First-principles data

CaZrSb [#129] by r²SCAN+rVV10 → field gradient Vzz (Ca) -1.85 ×10²¹ V/m², field gradient's asymmetry (Ca) 0.00, quadrupole coupling size (Ca) 1.83 MHz, highest NQR line (Ca) 0.391 MHz, field gradient Vzz (Zr) 3.07 ×10²¹ V/m², field gradient's asymmetry (Zr) 0.00
BaSr₃Ir [#4] by r²SCAN+rVV10 → elastic constant (C11) 31.5 GPa, elastic constant (C12) 9.7 GPa, elastic constant (C13) 10.2 GPa, elastic constant (C22) 32.0 GPa, elastic constant (C23) 6.0 GPa, elastic constant (C33) 24.5 GPa
LiLaSe₂ [#166] by r²SCAN+rVV10 → quadrupole coupling size (La) 14.1 MHz, highest NQR line (La) 3.02 MHz, field gradient Vzz (Se) -0.82 ×10²¹ V/m², field gradient's asymmetry (Se) 0.00
W₂FePt [#139] by DFT-r2SCAN → states at the Fermi level 0.44 per eV per atom
Pd3As2S8 [P-3m1] by r²SCAN+rVV10 → bulk over shear modulus 1.86, longitudinal sound speed 3.02 km/s, transverse sound speed 1.69 km/s, mean sound speed 1.88 km/s, Debye temperature 195 K, minimum lattice thermal conductivity 0.43 W/(m K)
Ruddlesden-Popper Sr₃Cr₂O₇ [#139] by DFT-HSE06 → theoretical band gap 2.25 eV
V₂Mo₃Cr₂ [#12] by r²SCAN+SOC → magnetic anisotropy constant 0.21 MJ/m³, magnetic anisotropy energy 0.033 meV per magnetic atom
C17H19ClN2O [P-1] by r²SCAN+rVV10 → theoretical band gap 1.85 eV
SrNi₂B₂ [#63] by DFT-r2SCAN → elastic constant (C44) 11.6 GPa, elastic constant (C55) 3.4 GPa, elastic constant (C66) 137 GPa
RhIr5 [Cmmm] by DFT-r2SCAN → volume 14.1 Å³/atom
C₁₂H₄F₄I₂N₂ [#2] by r²SCAN+rVV10 shifted to the HSE06 gap → refractive index at long wavelengths 1.84, electronic permittivity 3.38, refractive index at 589 nm 1.90, birefringence at long wavelengths 0.552, birefringence at 589 nm 0.627, Abbe number 19
LaNiRuP₂ [#119] by DFT-r2SCAN → volume 17.1 Å³/atom
Cs2SiOS2 [P-1] by r²SCAN+rVV10 → electron mass (at 13° from [1−1−1]) 0.38 m_e, electron mass (at 11° from a) 0.48 m_e, electron mass (at 19° from [11−1]) 0.51 m_e
Sc4CoCu2Zn [R-3m] by DFT-r2SCAN → wavelength (dip in reflectance) 410 nm, reflectance (dip in reflectance) 36 %
Ca₃LaRh₈ [#160] by DFT-r2SCAN → volume 17.9 Å³/atom
orthopyroxene MgGeO₃ by r²SCAN+SOC → valence spin splitting 0.00 meV, valence spin splitting coefficient α 0.00 eV Å, conduction spin splitting 0.00 meV, conduction spin splitting coefficient α 0.00 eV Å
K₂Np₂VS₆ [#12] by r²SCAN+rVV10 → electrons per atom (filled shells, K 3p) 6.0, band centre from the valence band top (filled shells, K 3p) -14.15 eV, electrons per atom (filled shells, Np 6d) 2.2, electrons per atom (filled shells, Np 5f) 3.9, band centre from the valence band top (filled shells, Np 5f) -1.24 eV, electrons per atom (filled shells, V 3d) 3.7
Sr₂Mg₃In₄ [#64] by DFT-r2SCAN → electrons per atom (filled shells, In 5s) 1.5, band centre from the Fermi level (filled shells, In 5s) -5.37 eV, electrons per atom (filled shells, In 5p) 2.9, band centre from the Fermi level (filled shells, In 5p) -2.07 eV
Ac2ClF5 [Immm] by DFT-r2SCAN → mean Bader charge (Ac) 2.47 e, mean Bader charge (Cl) -0.81 e, mean Bader charge (F) -0.83 e
Fr₂NbAtBr₅ [#107] by r²SCAN+rVV10 → electron mass (in the ab plane) 1.8 m_e, electron mass (along c) 4.2 m_e
BaPd₂AsP [#139] by DFT-r2SCAN → bulk modulus 73 GPa
Ti3Rh2Pd [P4/mmm] by DFT-r2SCAN → log moment slope with log volume 1.48, hydrostatic bulk modulus 180 GPa
CaRuSi₃ [#107] by DFT-r2SCAN → nearest neighbours (Ru–Si) 2.35 Å, nearest neighbours (Ca–Si) 3.03 Å
C₁₃H₁₄O₄ [#2] by DFT-HSE06 → theoretical band gap 5.89 eV
YCo₂RhSi₂ [#74] by DFT-r2SCAN → reflectance (450 nm) 44 %, reflectance (550 nm) 49 %, reflectance (633 nm) 52 %, reflectance (650 nm) 53 %
Na₂Ge₂Se₅ [#33] by r²SCAN+rVV10 → distance to the next valence band 0.00 eV
MoTe₂ [#187] by r²SCAN+rVV10 → mean Bader basin volume (Mo) 16.1 Å³, mean Bader basin volume (Te) 31.0 Å³
Hf₃Ti₂As₃ [#193] by DFT-r2SCAN → states at the Fermi level per eV per atom of its element (Hf 5d) 1.19, states at the Fermi level per eV per atom of its element (Ti 3d) 1.09, states at the Fermi level per eV per atom of its element (As 4s) 0.025, states at the Fermi level per eV per atom of its element (As 4p) 0.095
WNi₁₄Al [#123] by DFT-r2SCAN → field gradient Vzz (W) -4.18 ×10²¹ V/m², field gradient's asymmetry (W) 0.00, field gradient Vzz (Al) -0.22 ×10²¹ V/m², field gradient's asymmetry (Al) 0.00, quadrupole coupling size (Al) 0.789 MHz, highest NQR line (Al) 0.237 MHz
IrS2 [C2/m] by DFT-r2SCAN → interband ε2 (3 eV) 15, interband ε2 (5 eV) 9.5
Sn₄TeS₃ [#6] by r²SCAN+rVV10 → band centre from the valence band top (filled shells, Te 5p) -2.99 eV, electrons per atom (filled shells, S 3p) 4.6, band centre from the valence band top (filled shells, S 3p) -3.58 eV
Co₂(SO₄)₃ [#60] by r²SCAN+U shifted to the HSE06 gap → refractive index at long wavelengths 1.95, electronic permittivity 3.81, refractive index at 589 nm 2.18, birefringence at long wavelengths 0.176, birefringence at 589 nm 0.278, onset of direct absorption at 1 per μm 2.62 eV